CuAu<sub>4</sub>Ge (C2/m) / DFT (r2SCAN) / field gradient Vzz (Cu): -2.27 ×10²¹ V/m² / field gradient's asymmetry (Cu): 0.91 / quadrupole coupling size (Cu): 12.1 MHz / highest NQR line (Cu): 6.82 MHz / field gradient Vzz (Ge): 7.05 ×10²¹ V/m² / field gradient's asymmetry (Ge): 0.37
Ba<sub>2</sub>CaAlSn<sub>2</sub> (Ibam) / DFT (r2SCAN) / calculated band gap with spin-orbit coupling: 0.00 eV
KCmS<sub>4</sub> (P4/nbm) / r2SCAN shifted to the HSE06 gap / calculated onset above band gap: 0.79 eV / onset of direct absorption at 10 per μm: 3.32 eV / direct absorption at 589 nm: 0.00 per μm / efficiency of an ideal solar cell 0.5 μm thick by direct absorption: 4.4 %
Ca<sub>2</sub>Pt<sub>6</sub>AlB (R-3m) / DFT (r2SCAN) / permittivity at 633 nm (ε1): 1.2 / permittivity at 633 nm (ε2): 19
SrIr6SiSb3 (P-6m2) / DFT (r2SCAN) / electrons per atom (filled shells, Ir 5d): 8.2 / band centre from the Fermi level (filled shells, Ir 5d): -3.25 eV / electrons per atom (filled shells, Si 3p): 2.8 / band centre from the Fermi level (filled shells, Si 3p): -5.65 eV / electrons per atom (filled shells, Sb 5s): 1.6 / band centre from the Fermi level (filled shells, Sb 5s): -10.88 eV
La<sub>4</sub>Sn<sub>5</sub>Ge<sub>2</sub> (P2/m) / DFT (r2SCAN) / interband ε2 (0.5 eV): 88 / interband ε2 (0.75 eV): 55 / interband ε2 (1 eV): 38 / interband ε2 (1.25 eV): 30 / interband ε2 (1.5 eV): 23 / interband ε2 (2 eV): 18
dithorium oxide phosphate (Cmce) / r2SCAN shifted to the HSE06 gap / refractive index at long wavelengths: 1.67 / electronic permittivity: 2.78 / refractive index at 589 nm: 1.68 / birefringence at long wavelengths: 0.070 / birefringence at 589 nm: 0.074 / Abbe number: 58
RbSn2Cl5 (I4/mcm) / r2SCAN+rVV10 / distance to the next valence band: 0.03 eV